MS-PBEl run on MgC2 (space group P42/mnm) finished: theoretical widest band gap in the vicinity of the Fermi level = 3.045 eV, theoretical highest occupied to lowest unoccupied eigenvalue gap = 3.045 eV
DD-r2SCANH run on monoclinic SrGeN2 (space group P21/c) finished: theoretical widest band gap in the vicinity of the Fermi level = 4.657 eV, theoretical highest occupied to lowest unoccupied eigenvalue gap = 4.657 eV
PBE0 run on Fe2Te3Se (space group Pm) finished: theoretical widest band gap in the vicinity of the Fermi level = 1.876 eV, theoretical highest occupied to lowest unoccupied eigenvalue gap = 1.876 eV
r²SCAN run on hexagonal Mg3BN3, substitutional Ti impurity at the Mg site (3-fold site), 1/24 substitution (remark: doubtful: the moment doesn't fit the electron count, so bands are partly filled on this k-mesh) finished: theoretical widest band gap in the vicinity of the Fermi level = 1.539 eV, theoretical highest occupied to lowest unoccupied eigenvalue gap = 0.000 eV
HSE06 run on rhombohedral In2Ga5As6Sb (space group R3m) finished: theoretical widest band gap in the vicinity of the Fermi level = 0.290 eV, theoretical highest occupied to lowest unoccupied eigenvalue gap = 0.290 eV
PBEsol run on trigonal PoSbBr (space group P3m1), substitutional Sc impurity at the Po site, 1/9 substitution finished: theoretical widest band gap in the vicinity of the Fermi level = 0.243 eV, theoretical highest occupied to lowest unoccupied eigenvalue gap = 0.000 eV
r2SCAN0 run on monoclinic KHTeOF4 (space group P21) finished: theoretical widest band gap in the vicinity of the Fermi level = 7.814 eV, theoretical highest occupied to lowest unoccupied eigenvalue gap = 7.814 eV
HSE06 run on tetragonal Ag2Cu2TiS4 (space group I-42m), substitutional Sb impurity at the S site, 1/16 substitution finished: theoretical widest band gap in the vicinity of the Fermi level = 1.549 eV, theoretical highest occupied to lowest unoccupied eigenvalue gap = 0.000 eV
HSE06+D3(BJ) run on monoclinic Ge2S3Se (space group Cm) finished: theoretical widest band gap in the vicinity of the Fermi level = 2.686 eV, theoretical highest occupied to lowest unoccupied eigenvalue gap = 2.686 eV
GW (G0W0 from HSE06) run on Bi3O4Br (space group P4/mmm), Ge substituting for Bi (8-fold site), 1 in 12 (remark: doubtful) finished: theoretical widest band gap in the vicinity of the Fermi level = 1.370 eV
DD-RSH-CAM run on Zn2GaNO2 (space group Cmc21), Pb substituting for Ga, 1 in 6 finished: theoretical widest band gap in the vicinity of the Fermi level = 1.327 eV, theoretical highest occupied to lowest unoccupied eigenvalue gap = 0.706 eV, largest on-site spin moment = 0.232 Bohr magnetons
HSE06 run on RaCdSbF (space group P4/nmm), Sn substituting for Sb, 1 in 8 finished: theoretical widest band gap in the vicinity of the Fermi level = 0.499 eV, theoretical highest occupied to lowest unoccupied eigenvalue gap = 0.000 eV